Computed values

formula; symmetry; method; vacuum-level shift from one side of a freestanding layer to the other [eV]
HfSe2S; P21/m; optB86b-vdW; 0.00